Relaxed structures from a DFT study of interstitial O near the interface of SiO2 on the polar faces of Al0.25Ga0.75N

They can include metastable forms and reference structures, such as a clean host or a free molecule. Learned potentials proposed many of the starting structures, and made any amorphous part.

A periodic cell (Al20Ga59H6N75O74Si33, charge -1, net moment 1 μB), relaxed in r2SCAN:
267
Lattice="11.4786 0 0 -0.4415 11.4701 0 0.8757 -0.6175 24.9292" pbc="T T T"
N 8.503 7.17 0.5
N 4.675 11.083 0.648
N 9.395 4.151 0.697
N 3.291 5.742 0.749
N 0.106 6.427 0.692
N 5.477 7.96 0.75
N 1.889 0.289 0.807
N 6.22 4.902 0.774
N 7.244 1.935 0.892
N 1.05 3.372 0.873
N 10.728 9.562 0.921
N 7.803 10.336 0.874
N 10.376 1.126 0.961
N 4.123 2.674 0.979
Ga 1.9 7.075 1.216
Ga 3.727 0.81 1.335
Ga 11.157 4.688 1.339
Ga 8.026 5.402 1.268
Ga 10.293 7.705 1.278
Al 1.119 9.909 1.305
Ga 6.842 0.129 1.394
Al 0.629 1.6 1.444
Ga 9.035 2.403 1.441
Ga 2.793 3.988 1.449
Al 5.018 6.199 1.419
Ga 7.289 8.51 1.355
Ga 5.9 3.172 1.524
Ga 4.411 9.387 1.525
Al 9.499 10.857 1.5
O 2.648 8.987 1.762
N 6.825 0.131 3.346
N 3.739 0.844 3.317
N 0.655 1.649 3.319
N 11.188 4.694 3.296
N 8.051 5.451 3.267
N 5.035 6.239 3.325
N 1.973 6.97 3.29
N 10.302 7.719 3.259
N 7.233 8.483 3.307
N 1.028 10.033 3.303
N 9.007 2.423 3.383
N 5.925 3.21 3.439
N 2.835 3.999 3.385
N 9.444 10.811 3.367
N 4.349 9.29 3.492
Al 2.454 8.796 3.708
Ga 1.95 0.322 3.917
Ga 1.049 3.439 3.948
Ga 9.422 4.225 3.945
Al 6.337 4.979 3.947
Al 3.273 5.762 3.932
Ga 0.204 6.484 3.9
Ga 8.564 7.214 3.934
Ga 10.783 9.513 3.922
Ga 10.358 1.134 3.952
Ga 7.249 1.904 4.002
Ga 4.131 2.652 3.965
Al 5.532 7.973 3.99
Ga 7.68 10.287 3.966
Ga 4.641 11.094 4.029
N 6.356 4.972 5.848
N 3.267 5.761 5.843
N 2.446 8.751 5.797
N 1.964 0.36 5.868
N 10.348 1.124 5.895
N 7.225 1.853 5.942
N 4.139 2.66 5.913
N 1.017 3.451 5.892
N 9.471 4.226 5.9
N 0.211 6.455 5.886
N 8.557 7.245 5.893
N 5.48 8.005 5.88
N 10.785 9.516 5.873
N 7.645 10.318 5.929
N 4.636 11.052 5.977
Al 1.962 7.011 6.409
Al 4.17 9.261 6.442
Ga 1.1 10.023 6.439
Al 6.803 0.107 6.538
Ga 3.716 0.86 6.522
Ga 0.644 1.634 6.499
Ga 9.015 2.412 6.482
Ga 5.921 3.192 6.513
Ga 2.801 3.971 6.469
Al 11.214 4.707 6.474
Ga 8.108 5.466 6.547
Ga 5.04 6.237 6.545
Ga 10.337 7.743 6.492
Ga 9.46 10.792 6.483
Ga 7.225 8.51 6.556
N 1.957 6.969 8.334
N 6.797 0.12 8.431
N 0.673 1.589 8.448
N 9.005 2.396 8.407
N 2.831 3.926 8.413
N 11.21 4.673 8.366
N 10.305 7.774 8.445
N 4.211 9.239 8.382
N 1.095 10.104 8.435
N 9.466 10.781 8.426
N 3.694 0.9 8.478
N 5.889 3.235 8.475
N 8.061 5.449 8.506
N 5.087 6.246 8.54
N 7.172 8.488 8.518
Ga 2.41 8.77 8.91
Ga 10.337 1.115 9.002
Al 4.138 2.688 8.964
Ga 9.446 4.174 9.045
Ga 3.295 5.693 9.042
Ga 0.152 6.47 8.957
Ga 7.691 10.291 9.037
Ga 4.585 11.048 9.037
Al 1.977 0.374 9.065
Ga 7.236 1.923 9.052
Ga 1.057 3.399 9.062
Ga 8.55 7.242 9.139
Ga 10.813 9.544 9.084
Al 6.345 4.956 9.163
Al 5.448 8.015 9.167
N 4.104 2.741 10.802
N 10.323 1.129 10.911
N 0.182 6.493 10.891
N 2.388 8.694 10.851
N 2.007 0.397 11.024
N 7.278 1.924 11.005
N 1.014 3.316 11.014
N 9.458 4.109 10.959
N 3.225 5.729 11.036
N 7.719 10.296 10.956
N 4.554 11.029 11.033
N 6.334 4.937 11.126
N 8.566 7.244 11.082
N 10.854 9.582 11.095
Al 1.903 6.965 11.184
N 5.367 8.082 11.169
Ga 6.812 0.119 11.537
Ga 3.822 1.006 11.513
Ga 11.222 4.682 11.546
Ga 9.462 10.835 11.545
Al 0.572 1.546 11.593
Al 9.041 2.377 11.585
Ga 5.839 3.088 11.594
Ga 1.204 10.051 11.578
Ga 2.77 3.904 11.673
Ga 8.18 5.409 11.682
Ga 7.243 8.54 11.704
Al 3.967 9.34 11.655
Ga 4.99 6.221 11.818
Ga 10.363 7.746 11.765
O 5.081 1.956 13.033
O 2.682 9.742 13.097
O 11.725 0.969 13.216
H 2.818 3.812 13.193
O 6.949 -0.074 13.309
O 9.313 2.133 13.281
O 11.378 5.143 13.293
H 10.576 7.864 13.279
O 8.677 5.232 13.406
O 7.548 8.905 13.477
O 4.971 6.04 13.651
O 9.097 11.037 13.773
Si 10.301 1.081 13.986
Si 7.515 10.402 14.05
Si 10.068 5.235 14.211
Si 5.196 2.254 14.638
O 3.238 7.684 14.644
Si 2.975 9.27 14.666
O 6.366 3.399 14.775
O 4.367 10.028 14.92
Si 4.116 6.35 14.98
O 3.711 2.688 15.119
O 10.054 6.559 15.187
O 10.144 4.009 15.258
O 2.985 5.21 15.271
O 10.615 1.457 15.527
O 5.604 1.004 15.562
O 6.912 10.455 15.563
O 1.139 3.229 15.697
O 1.797 9.553 15.737
Si 2.682 3.716 15.82
Si 5.369 10.902 15.841
O 7.708 5.576 15.893
Si 11.054 2.954 16.037
Si 7.095 4.059 16.076
Si 8.893 6.66 16.289
O 5.009 6.578 16.355
O 8.542 8.248 16.526
O 10.796 9.665 16.55
O 8.115 3.002 16.758
O 5.888 4.25 17.147
Si 0.845 9.386 17.057
Si 9.383 9.395 17.323
O 4.893 10.561 17.334
O 3.001 3.696 17.384
O 10.608 3.066 17.603
O 8.529 10.745 17.629
Si 5.538 5.741 17.678
O 9.416 6.166 17.741
O 0.917 7.903 17.759
Si 9.05 2.964 18.097
O 1.302 10.543 18.118
O 6.865 6.258 18.503
Si 3.068 4.569 18.723
O 4.329 5.594 18.73
O 1.737 5.494 18.818
O 9.836 8.918 18.808
Si 5.343 -0.439 18.876
O 8.882 1.582 18.895
Si 8.384 5.776 18.931
Si 8.426 0.043 18.973
O 4.417 0.886 19.055
O 8.547 4.162 19.083
Si 1.278 7.024 19.107
O 6.848 0.003 19.18
Si 1.603 -0.385 19.655
O 2.57 7.785 19.704
O 4.447 9.716 19.726
O 3.294 3.418 19.826
O 2.046 1.148 19.92
Si 3.527 1.832 20.055
O 11.51 6.86 20.15
O 11.116 10.894 20.121
Si 9.909 9.829 20.16
O 8.857 6.519 20.274
O 8.59 10.742 20.265
Si 3.205 9.033 20.506
O 2.076 10.18 20.612
Si 10.17 7.11 21.034
O 10.056 8.708 21.291
O 4.319 1.838 21.457
O 3.468 8.478 22.005
O 5.779 -0.283 22.116
O 10.037 6.427 22.526
Si 5.231 1.146 22.586
O 1.131 7.343 22.824
Si 2.321 8.392 23.163
O 6.139 8.665 23.179
O 6.434 1.938 23.34
O 5.269 4.146 23.276
O 11.446 4.279 23.282
O 2.714 4.885 23.342
O 1.92 9.978 23.313
O 10.184 1.909 23.394
O 8.741 4.081 23.407
O 7.397 6.278 23.442
O 8.222 -0.55 23.6
O 1.545 0.962 23.583
Ga 1.09 5.662 23.642
O 4.745 6.618 23.584
O 8.763 8.345 23.583
Ga 6.032 10.393 23.58
O 10.353 10.362 23.612
O 4.114 0.67 23.73
Ga 6.968 3.723 23.749
Si 8.956 6.754 23.691
Si 10.183 3.457 23.808
Ga 11.279 0.604 23.913
Si 4.182 5.129 23.877
Si 6.166 7.281 23.897
Si 2.698 -0.07 23.983
Si 8.889 9.871 24.029
H 8.093 1.282 24.795
H 1.952 2.739 24.777
N 2.505 7.932 24.807
H 11.569 9.029 24.828
H 5.076 2.097 24.893

A periodic cell (Al20Ga59H6N75O74Si33, charge -1, net moment 1 μB), relaxed in r2SCAN:
267
Lattice="11.4786 0 0 -0.4415 11.4701 0 0.8757 -0.6175 24.9292" pbc="T T T"
N 2.488 8.732 0.082
N 8.508 7.164 0.495
N 4.613 11.051 0.588
N 9.417 4.145 0.694
N 0.174 6.47 0.705
N 5.439 7.891 0.67
N 10.696 9.558 0.691
Al 1.091 9.938 0.749
N 1.876 0.375 0.81
N 6.25 4.869 0.758
N 3.286 5.732 0.757
N 7.782 10.317 0.835
N 10.383 1.113 0.921
N 7.23 1.886 0.872
N 1.042 3.376 0.858
N 4.123 2.67 0.964
Ga 10.317 7.738 1.249
Ga 4.076 9.26 1.157
Ga 3.721 0.815 1.328
Ga 11.173 4.712 1.341
Ga 8.038 5.395 1.259
Ga 1.9 7.144 1.34
Ga 7.219 8.496 1.304
Ga 6.782 0.067 1.355
Ga 9.022 2.378 1.411
Al 5.016 6.152 1.392
Al 9.496 10.833 1.436
Al 0.608 1.622 1.457
Ga 5.904 3.147 1.506
Ga 2.791 3.983 1.454
O 1.416 9.011 2.189
N 10.269 7.729 3.235
N 4.09 9.198 3.196
N 6.747 0.073 3.307
N 3.712 0.841 3.299
N 0.61 1.67 3.323
N 11.156 4.691 3.291
N 8.037 5.435 3.252
N 5.013 6.19 3.297
N 7.147 8.469 3.259
N 9.414 10.789 3.31
N 8.969 2.388 3.357
N 5.913 3.188 3.421
N 2.819 3.953 3.389
N 1.989 6.879 3.363
Al 2.291 8.742 3.793
Ga 10.321 1.11 3.942
Ga 9.39 4.196 3.93
Al 6.325 4.96 3.93
Ga 0.171 6.474 3.902
Ga 8.508 7.21 3.9
Al 5.398 7.973 3.864
Ga 7.632 10.262 3.918
Ga 4.539 10.976 3.913
Ga 1.946 0.445 3.982
Ga 7.204 1.851 3.973
Ga 4.133 2.63 3.962
Ga 1.021 3.452 3.957
Al 3.277 5.696 3.958
Ga 10.689 9.493 3.97
N 0.99 10.118 3.954
N 6.325 4.954 5.831
N 5.411 8.008 5.786
N 1.941 0.406 5.934
N 10.309 1.101 5.883
N 7.183 1.823 5.916
N 4.122 2.633 5.909
N 0.983 3.446 5.897
N 9.435 4.199 5.885
N 3.245 5.715 5.863
N 0.165 6.439 5.889
N 8.504 7.224 5.862
N 2.422 8.686 5.859
N 10.686 9.485 5.924
N 7.599 10.299 5.884
N 4.582 10.989 5.894
Al 1.928 6.961 6.429
Ga 1.05 10.01 6.371
Al 6.744 0.071 6.487
Ga 3.713 0.834 6.52
Ga 0.59 1.639 6.519
Ga 8.97 2.387 6.466
Ga 5.896 3.176 6.503
Ga 2.777 3.932 6.479
Al 11.172 4.691 6.474
Ga 8.072 5.446 6.529
Ga 5.012 6.232 6.516
Ga 10.276 7.712 6.503
Ga 7.163 8.492 6.501
Al 4.123 9.226 6.454
Ga 9.393 10.78 6.494
N 6.749 0.097 8.391
N 8.964 2.378 8.392
N 2.8 3.897 8.419
N 11.17 4.651 8.364
N 1.917 6.933 8.353
N 10.258 7.746 8.449
N 4.178 9.218 8.382
N 1.05 10.083 8.406
N 9.413 10.771 8.429
N 3.673 0.874 8.479
N 0.623 1.58 8.46
N 5.857 3.217 8.465
N 8.026 5.43 8.489
N 5.059 6.233 8.52
N 7.125 8.468 8.477
Ga 2.364 8.753 8.887
Al 1.934 0.348 9.028
Ga 10.289 1.101 9.003
Ga 7.198 1.897 9.035
Al 4.111 2.665 8.965
Ga 9.405 4.155 9.042
Ga 3.271 5.667 9.039
Ga 0.106 6.446 8.959
Ga 7.638 10.269 9.019
Ga 4.557 11.02 9.037
Ga 1.022 3.385 9.067
Ga 8.5 7.226 9.126
Ga 10.771 9.527 9.057
Al 6.314 4.94 9.153
Al 5.413 7.995 9.162
N 4.076 2.717 10.806
N 2.353 8.68 10.838
N 10.287 1.114 10.91
N 0.144 6.477 10.887
N 7.675 10.28 10.939
N 1.963 0.371 10.994
N 7.25 1.906 10.987
N 0.987 3.303 11.015
N 9.425 4.095 10.959
N 3.2 5.71 11.036
N 4.524 11.009 11.036
N 6.308 4.924 11.121
N 8.522 7.231 11.069
N 10.811 9.563 11.075
Al 1.871 6.946 11.159
N 5.334 8.069 11.162
Ga 6.78 0.11 11.537
Ga 3.768 0.973 11.451
Ga 11.192 4.667 11.545
Ga 1.159 10.028 11.546
Ga 9.423 10.818 11.526
Al 0.541 1.532 11.575
Al 9.008 2.361 11.584
Ga 5.817 3.074 11.598
Ga 2.742 3.887 11.682
Ga 8.153 5.4 11.688
Ga 7.207 8.529 11.702
Al 3.927 9.319 11.659
Ga 4.965 6.209 11.815
Ga 10.322 7.731 11.75
O 5.126 2.02 13.058
O 2.669 9.708 13.102
O 11.719 0.972 13.204
H 2.796 3.79 13.201
O 6.957 -0.068 13.306
O 9.299 2.131 13.28
O 11.389 5.14 13.285
H 10.526 7.853 13.264
O 8.692 5.266 13.408
O 7.541 8.906 13.468
O 4.973 6.07 13.651
O 9.1 11.035 13.767
Si 10.299 1.084 13.979
Si 7.521 10.404 14.044
Si 10.085 5.248 14.21
Si 5.24 2.318 14.654
O 3.293 7.734 14.718
Si 3.003 9.311 14.685
O 6.398 3.474 14.801
O 4.375 10.125 14.877
Si 4.147 6.378 14.999
O 3.756 2.733 15.157
O 10.104 6.565 15.196
O 10.163 4.016 15.25
O 3.002 5.248 15.278
O 10.633 1.469 15.515
O 5.677 1.068 15.569
O 6.929 10.467 15.561
O 1.169 3.244 15.697
Si 2.706 3.755 15.834
O 1.864 9.61 15.798
Si 5.393 10.957 15.818
O 7.763 5.611 15.93
Si 11.081 2.963 16.025
Si 7.14 4.096 16.105
Si 8.956 6.693 16.309
O 5.063 6.581 16.364
O 8.627 8.288 16.526
O 10.882 9.719 16.614
O 8.155 3.023 16.765
Si 0.928 9.432 17.127
O 5.949 4.275 17.197
Si 9.45 9.434 17.344
O 4.9 10.606 17.304
O 3.005 3.766 17.403
O 10.648 3.078 17.596
O 8.579 10.776 17.631
Si 5.592 5.771 17.701
O 9.473 6.216 17.77
O 1.001 7.947 17.826
Si 9.093 2.987 18.1
O 1.395 10.551 18.227
O 6.918 6.298 18.528
Si 3.111 4.624 18.747
Si 5.359 -0.375 18.838
O 4.377 5.643 18.75
O 9.878 8.954 18.836
O 8.916 1.611 18.906
O 1.795 5.558 18.891
Si 8.435 5.805 18.948
Si 8.457 0.073 18.968
O 4.452 0.964 19.009
O 8.599 4.192 19.082
O 6.875 0.028 19.151
Si 1.343 7.085 19.186
O 4.425 9.803 19.693
Si 1.657 -0.353 19.755
O 3.336 3.465 19.841
O 2.601 7.852 19.842
O 2.107 1.183 19.975
Si 3.585 1.881 20.052
O 11.571 6.915 20.221
Si 9.939 9.867 20.186
O 11.156 10.924 20.175
O 8.908 6.524 20.308
O 8.617 10.779 20.268
Si 3.26 9.125 20.581
O 2.11 10.246 20.779
Si 10.207 7.144 21.06
O 10.066 8.739 21.313
O 4.431 1.881 21.421
O 3.706 8.619 22.049
O 5.76 -0.316 22.079
Si 5.298 1.143 22.553
O 10.142 6.474 22.562
O 1.603 7.278 23.055
O 6.141 8.598 23.167
O 6.547 1.871 23.291
O 11.49 4.297 23.301
O 1.551 0.814 23.41
O 10.236 1.919 23.374
O 5.294 3.987 23.379
O 8.793 4.079 23.386
O 2.756 4.67 23.377
O 7.449 6.228 23.376
O 4.791 6.458 23.408
Si 2.815 8.285 23.36
Ga 5.994 10.337 23.536
O 10.3 10.369 23.547
O 8.173 -0.584 23.558
O 8.753 8.321 23.562
O 4.136 0.706 23.681
Ga 7.036 3.658 23.744
Ga 1.218 5.593 23.686
Si 8.989 6.736 23.685
O 2.099 9.809 23.658
Si 10.23 3.46 23.807
Si 6.178 7.181 23.82
Ga 11.294 0.581 23.875
Si 4.21 5.017 23.897
Si 2.752 -0.053 23.976
Si 8.85 9.854 23.99
H 11.324 9.023 24.627
H 8.062 1.234 24.775
H 1.963 2.78 24.762
H 5.051 2.111 24.879

A periodic cell (Al20Ga59H6N75O74Si33, charge +2, net moment 2 μB), relaxed in HSE06:
267
Lattice="11.4786 0 0 -0.4415 11.4701 0 0.8757 -0.6175 24.9292" pbc="T T T"
N 5.163 11.249 0.086
N 8.493 7.168 0.492
N 2.242 8.762 0.468
N 9.42 4.177 0.675
N 6.244 4.886 0.736
N 3.307 5.725 0.714
N 0.141 6.423 0.691
N 5.432 7.961 0.658
N 7.283 1.979 0.84
N 7.879 10.335 0.775
N 4.197 10.938 0.841
N 1.829 0.42 0.877
N 10.379 1.145 0.915
N 1.045 3.396 0.855
N 10.775 9.53 0.873
N 4.129 2.681 0.951
Ga 10.294 7.691 1.246
Ga 3.974 9.063 1.196
Ga 7.076 0.175 1.345
Ga 11.158 4.695 1.347
Ga 8.034 5.401 1.255
Ga 1.873 6.969 1.275
Ga 7.251 8.534 1.278
Al 1.047 10.051 1.281
Ga 9.068 2.439 1.405
Ga 2.792 3.993 1.421
Al 5.035 6.158 1.36
Al 9.558 10.859 1.434
Ga 3.543 0.965 1.473
Al 0.57 1.672 1.47
Ga 5.908 3.174 1.499
N 6.782 0.085 3.242
N 8.032 5.453 3.239
N 10.271 7.718 3.219
N 7.142 8.505 3.229
O 4.079 9.139 3.25
N 1.132 9.985 3.206
N 0.625 1.647 3.33
N 8.979 2.411 3.342
N 11.171 4.69 3.287
N 5.005 6.232 3.262
N 1.973 7.011 3.255
N 9.451 10.8 3.302
N 3.692 0.874 3.368
N 5.903 3.205 3.406
N 2.809 4.004 3.353
Ga 1.906 0.323 3.945
Ga 10.323 1.13 3.95
Ga 9.394 4.218 3.943
Al 6.325 4.977 3.929
Al 3.259 5.749 3.923
Ga 0.15 6.474 3.901
Ga 8.512 7.222 3.902
Al 5.464 7.946 3.901
Al 2.327 8.73 3.932
Ga 10.78 9.495 3.876
Ga 7.68 10.27 3.933
Ga 7.225 1.904 3.98
Ga 4.119 2.703 3.998
Ga 1.028 3.441 3.965
Ga 4.612 11.151 3.961
N 6.32 4.978 5.814
N 3.232 5.76 5.812
N 8.515 7.255 5.843
N 5.41 8.035 5.772
N 2.408 8.744 5.813
N 10.776 9.515 5.812
N 1.926 0.34 5.859
N 10.315 1.116 5.87
N 7.185 1.838 5.896
N 4.112 2.659 5.91
N 0.993 3.448 5.885
N 9.436 4.219 5.876
N 0.182 6.456 5.856
N 7.621 10.316 5.867
N 4.602 11.008 5.866
Al 1.924 6.978 6.445
Al 6.776 0.092 6.511
Ga 3.684 0.852 6.511
Ga 0.605 1.632 6.509
Ga 8.981 2.402 6.478
Ga 5.898 3.195 6.516
Ga 2.77 3.969 6.489
Al 11.179 4.699 6.475
Ga 8.075 5.47 6.533
Ga 5.006 6.245 6.526
Ga 10.298 7.748 6.481
Ga 7.177 8.514 6.52
Al 4.141 9.254 6.475
Ga 1.044 10.033 6.497
Ga 9.435 10.785 6.471
N 11.178 4.671 8.348
N 1.925 6.966 8.328
N 6.754 0.109 8.388
N 3.67 0.886 8.442
N 0.644 1.58 8.435
N 8.97 2.385 8.383
N 2.803 3.925 8.406
N 10.272 7.776 8.416
N 4.174 9.239 8.369
N 1.062 10.094 8.439
N 9.435 10.767 8.393
N 5.863 3.231 8.452
N 8.029 5.449 8.473
N 5.054 6.252 8.499
N 7.128 8.487 8.466
Ga 2.376 8.759 8.943
Ga 10.302 1.101 8.999
Ga 7.204 1.913 9.048
Al 4.111 2.682 8.961
Ga 9.41 4.168 9.035
Ga 0.114 6.466 8.962
Ga 7.657 10.286 9.029
Al 1.953 0.372 9.081
Ga 1.024 3.394 9.065
Ga 3.268 5.691 9.057
Ga 8.51 7.243 9.125
Ga 10.772 9.54 9.113
Ga 4.556 11.046 9.057
Al 6.315 4.957 9.156
Al 5.417 8.012 9.171
N 4.077 2.73 10.786
N 10.289 1.115 10.89
N 9.423 4.105 10.936
N 0.149 6.49 10.877
N 2.352 8.687 10.865
N 7.689 10.294 10.935
N 1.992 0.392 11.019
N 7.244 1.916 10.986
N 0.98 3.308 10.999
N 3.193 5.728 11.024
N 4.523 11.026 11.027
N 6.304 4.935 11.107
N 8.526 7.246 11.057
N 5.334 8.08 11.149
N 10.824 9.584 11.098
Al 1.866 6.956 11.213
Ga 6.787 0.113 11.541
Ga 3.803 1.012 11.543
Ga 11.185 4.672 11.542
Al 0.538 1.535 11.578
Al 9.014 2.37 11.569
Ga 5.808 3.085 11.59
Ga 1.176 10.055 11.612
Ga 9.426 10.834 11.584
Ga 2.738 3.895 11.664
Ga 8.151 5.408 11.677
Ga 7.208 8.544 11.703
Al 3.934 9.336 11.668
Ga 4.961 6.218 11.819
Ga 10.323 7.74 11.761
O 5.033 1.968 13.029
O 2.645 9.737 13.11
O 11.69 0.915 13.179
H 2.797 3.795 13.185
O 6.918 -0.066 13.306
O 9.308 2.125 13.253
O 11.368 5.145 13.272
H 10.527 7.849 13.279
O 8.682 5.24 13.384
O 7.497 8.918 13.468
O 4.945 6.04 13.639
O 9.056 11.033 13.737
Si 10.281 1.069 13.968
Si 7.467 10.407 14.061
Si 10.066 5.224 14.204
Si 5.162 2.262 14.646
O 3.225 7.681 14.624
Si 2.973 9.264 14.686
O 6.342 3.396 14.769
O 4.368 10.02 14.899
Si 4.098 6.348 14.976
O 3.69 2.704 15.137
O 10.139 3.984 15.228
O 10.065 6.534 15.187
O 2.967 5.214 15.263
O 10.613 1.442 15.498
O 5.563 1.003 15.554
O 6.875 10.472 15.578
O 1.127 3.223 15.707
Si 2.658 3.731 15.837
O 1.866 9.548 15.824
O 7.714 5.57 15.891
Si 5.323 10.907 15.853
Si 11.042 2.936 16.024
Si 7.082 4.058 16.064
O 4.999 6.576 16.344
Si 8.908 6.642 16.29
O 8.601 8.239 16.522
O 10.898 9.613 16.627
O 8.096 2.998 16.739
O 5.884 4.259 17.139
Si 0.94 9.374 17.155
Si 9.454 9.36 17.331
O 4.783 10.583 17.337
O 2.956 3.747 17.405
O 10.582 3.035 17.585
O 8.617 10.725 17.606
Si 5.544 5.749 17.665
O 9.417 6.153 17.749
O 1.064 7.918 17.902
Si 9.026 2.946 18.073
O 1.374 10.518 18.244
O 6.872 6.257 18.501
O 4.348 5.612 18.734
Si 3.095 4.583 18.753
O 9.858 8.888 18.836
Si 5.32 -0.46 18.889
Si 8.437 0.011 18.912
O 8.829 1.562 18.868
Si 8.379 5.747 18.921
O 1.786 5.511 18.971
O 6.867 -0.13 19.098
O 8.534 4.138 19.074
O 4.472 0.895 19.181
Si 1.351 7.038 19.252
Si 1.625 -0.391 19.76
O 3.347 3.419 19.839
O 4.402 9.722 19.787
O 2.056 1.15 19.981
O 2.572 7.773 20.019
Si 3.527 1.845 20.11
Si 9.906 9.82 20.161
O 8.585 10.736 20.24
O 11.13 10.861 20.198
O 8.861 6.465 20.289
O 11.542 6.89 20.251
Si 3.211 9.087 20.684
O 2.077 10.227 20.809
Si 10.15 7.108 21.021
O 9.974 8.699 21.312
O 4.218 1.883 21.582
O 5.898 -0.1 21.811
O 3.615 8.676 22.225
O 10.106 6.438 22.542
Si 5.24 1.156 22.566
Ga 6.471 10.355 22.799
O 6.172 8.637 23.054
O 5.382 4.241 23.215
O 1.542 7.293 23.233
O 11.494 4.254 23.261
O 8.1 10.873 23.259
O 6.41 1.94 23.38
O 10.236 1.895 23.403
O 8.793 4.089 23.392
O 2.776 4.719 23.353
O 7.412 6.253 23.401
O 1.635 0.886 23.496
O 4.689 6.651 23.55
Si 2.681 8.354 23.518
O 8.763 8.295 23.587
O 4.241 0.454 23.713
Ga 7.026 3.713 23.703
Ga 1.19 5.553 23.652
Si 8.983 6.702 23.668
O 10.561 10.282 23.675
Ga 11.362 0.589 23.85
Si 10.229 3.448 23.785
Si 4.223 5.101 23.834
Si 6.177 7.255 23.78
O 2.003 9.821 23.755
Si 9.065 9.811 23.935
Si 2.763 -0.091 24.034
H 8.115 1.337 24.747
H 1.943 2.754 24.76
H 11.608 9.025 24.783
H 5.105 2.037 24.866
